Computed values

HSE06@PBE predicts that a sheet of BiNbS2Se2 (+1.5% biaxial strain in its plane) (remark: doubtful) has an ionization potential of 5.72 eV. HSE06@PBE predicts that a nanosheet of ZrPtS₂Se₂ (remark: doubtful) has an ionization potential of 6.27 eV.